Compound, System, Functional, Remark, Segregation energy from the film's middle (negative if favorable) [eV per Al]
"slab model of the monoclinic HfO2 (-111) surface (P21/c, free-standing, 6 cation layers)", "with 2 H2O taken up on each face, doped with 1 Al for Hf and 1 interstitial H per 44 Å² cell, dopants in the outermost cation layer", LDA on r2SCAN+rVV10 geometries, the same calculation in r2SCAN+rVV10 missed its lab check, -0.666